Computed values

| compound | space group | system | functional | remark | result |
|---|---|---|---|---|---|
| zinc-blende SiGe | F-43m | argon at an interstitial site (Ar_{i}), an ordered alloy, in the lowest form on its migration path | r2SCAN | not checked against measurements | V_rel (q = 0) 27.2 Å3 |
| clean (110)-oriented InP surface | - | surface P atom (bonded to 3 In, and to Ga of the adsorbate; 0.3 Å below the adsorbate-free surface's top heavy atom) beside reacted GaMe3 (split into C2H6Ga (on P) and CH3 (on In)), coverage 0.68 per nm² | HSE06 ΔSCF on r²SCAN+rVV10 geometries | its lab check passed, but had no case like this; other products may be lower | P 2p3/2 BE (vs. E_vac of the adsorbate-free surface, one-point calibration to experiment) 133.62 eV; P 2p3/2 CLS relative to the substrate component 0.28 eV |
| amorphous hydrogenated silicon carbonitride (a-SiCN:H) containing 39 at.% hydrogen (Si36N22C28H54 model) | - | reaction Si-H + H2S → Si-SH + H2 of one molecule with one Si-H bond, at one 1.49 Å bond picked as typical, with the attacked Si bonded to H at 1.49, N at 1.73, N at 1.78 and C at 1.95 Å, and the leaving H to 1 Si | r²SCAN+rVV10 | this method missed its lab check on reaction energies; the glass is a bond-switching model | Gibbs free energy of reaction at 25 °C with the byproduct released to the gas phase and each gas at 1 bar -0.01 eV; Gibbs free energy of reaction at 400 °C with the byproduct released to the gas phase and each gas at 1 bar 0.11 eV; Gibbs free energy of reaction at 900 °C with the byproduct released to the gas phase and each gas at 1 bar 0.22 eV |
| HfSi2 | Cmcm | hop of a host Si atom into an adjacent Si vacancy, 2.58 Å jump with fractional vector -0.5, 0, -0.5, from the 4c Si site whose nearest neighbor is Si at 2.58 Å to an equivalent one | r²SCAN + a wind-force scattering model | this method missed its lab check; its sign is often wrong in transition metals | electron-wind coefficient K = Z*_wind ρ for current along the jump (negative for a push along the electron flow) -147 μΩ·cm; electron-wind parameter K (Z*w ρ) for I ∥ a, counted negative when the wind drives the atom along the electron flow -147 μΩ·cm; K (= ρ·Z_wind, j ∥ c, negative along the electron flow) -148 μΩ·cm |